{"compound": "RbScSbH", "space_group": "P3m1", "method": "r2SCAN meta-GGA", "remark": "doubtful", "me* [mₑ]": 1.85}
{"compound": "CsNaMg₂As₂", "space_group": "P4mm", "method": "DD-RSH-CAM", "calculated band gap Eg [eV]": 1.67}
{"compound": "B₂NP", "space_group": "P-4m2", "method": "DFT (PBEsol)", "C13 [GPa]": 125.7, "C33 [GPa]": 477.3, "C44 [GPa]": 237.3, "isotropic Poisson ratio (VRH)": 0.157, "empirical-model Hv [GPa]": 31.86, "longitudinal acoustic velocity (polycrystalline average) [km s⁻¹]": 12.64}
{"compound": "Mg₂CdZnS₄", "space_group": "Cm", "method": "HISS", "calculated band gap Eg [eV]": 3.92}
{"compound": "InAlPSb", "space_group": "P2221", "method": "r2SCAN meta-GGA", "me* [mₑ]": 0.13}
{"compound": "Si₇C", "space_group": "Pmm2", "system": "-0.8% axial strain in the [100] direction", "method": "MEAM (force field)", "volume per atom [Å³/atom]": 17.5}
{"compound": "1T-zirconium ditelluride", "space_group": "P-3m1", "system": "+2% axial strain in the [11-20] direction", "method": "r2SCAN+D3(BJ)", "volume per atom [Å³/atom]": 31.1}
{"compound": "Be4Si3CN8", "space_group": "C2", "system": "-2.4% uniaxial strain along [001]", "method": "HSE06 hybrid DFT", "calculated band gap Eg [eV]": 4.96}
{"compound": "NbRhIr₂", "space_group": "P4/mmm", "method": "DFT-LDA", "C13 [GPa]": 240.3, "C33 [GPa]": 538.9, "C44 [GPa]": 253.3, "isotropic Poisson ratio (VRH)": 0.244, "longitudinal acoustic velocity (polycrystalline average) [km s⁻¹]": 6.041, "polycrystalline transverse sound velocity [km s⁻¹]": 3.514}
{"compound": "GePb₂Te₃", "space_group": "P-3m1", "method": "HSE06 hybrid DFT", "volume per atom [Å³/atom]": 31.7}
{"compound": "La₃In₂", "space_group": "Immm", "method": "HSE06 hybrid DFT", "electronic DOS in a window of about ±0.4 eV centered on the Fermi energy [states/eV per atom]": 0.720}
{"compound": "NbRu", "space_group": "Cmcm", "method": "HSE06 hybrid DFT", "electronic DOS in a window of about ±0.2 eV centered on the Fermi energy [states/eV per atom]": 0.551, "avg. Fermi velocity vF [10⁵ m/s]": 4.896}